When CsAgSnF6 (space group #149) is calculated with DFT (r2SCAN), the rigidity modulus is 5.1 GPa, the Young's modulus E is 14.2 GPa, the Poisson's ratio is 0.39, the mass density is 4.04 g/cm³, the bulk modulus −V(∂P/∂V) is 20.0 GPa and the universal anisotropy factor A_U is 5.6. We ran r²SCAN+rVV10 on MnSn5Se6 (space group #12) and found that its hole mass 4° off the c-axis is 0.18 m0, its m_h at 4° to the (100) plane normal is 0.31 m0 and its m_h* along b is 0.33 m0.